Task: estimate the r2SCAN-D4/SMD//B3LYP-D4 result for hydrolytic Si–N scission by liquid H2O in a Si(NH2)2F-N(SiH3)2 cluster representing silicon nitride (3 further explicit waters, in pure water, associative path) (remark: this method missed its lab check).
Answer: Gibbs energy of the fourth transition state relative to the separated reactants (Si-O forms and H transfer, 25 °C) 22.6 kJ/mol, ΔG_IM4 relative to the sum of the isolated reactants (adduct, T = 25 °C) -50.8 kJ mol⁻¹, Gibbs free energy of the fifth intermediate (adduct) relative to the separated reactants at 25 °C 8.2 kJ mol⁻¹, Gibbs energy of the sixth transition state relative to the separated reactants (H transfer, 25 °C) 12.4 kJ/mol, free-energy change for forming the sixth intermediate (adduct) from the separated reactants at 25 °C 13.1 kJ mol⁻¹ and Gibbs free energy of the product complex relative to the separated reactants at 25 °C -54.7 kJ mol⁻¹

Task: estimate the r2SCAN-D4/SMD//B3LYP-D4 result for SiGe oxide etching by OH⁻(aq) (cluster SiF3-OGe(OH)3, Si-O bond broken) (3 further explicit waters, etchant at 1 mol/L, associative path) (remark: this method missed its lab check; the vibrations don't confirm a saddle).
Answer: Gibbs free energy of the fourth transition state (Si-O bond cleavage) relative to the separated reactants at 25 °C -20.6 kJ mol⁻¹